{"formula": "RbInTe2", "sg": "I4/mcm", "xc": "r2SCAN", "compression modulus [GPa]": 18}
{"formula": "HfPt5Al", "sg": "P4/mmm", "xc": "r2SCAN", "compression modulus [GPa]": 216}
{"formula": "Sr2Hf7O16", "sg": "R-3", "xc": "r2SCAN+rVV10", "compression modulus [GPa]": 202}
{"formula": "Pd(NO3)2", "sg": "P21/c", "xc": "r2SCAN+rVV10", "compression modulus [GPa]": 33}
{"formula": "Ti8GaC4", "sg": "I4/m", "xc": "r2SCAN", "compression modulus [GPa]": 152}
{"formula": "Rh3Cu2Sb", "sg": "P-62m", "xc": "r2SCAN+rVV10", "compression modulus [GPa]": 211}
{"formula": "KPt6TlB2", "sg": "P6/mmm", "xc": "r2SCAN+rVV10", "compression modulus [GPa]": 175}
{"formula": "Y2Ir3Si5", "sg": "Ibam", "xc": "LDA", "compression modulus [GPa]": 185}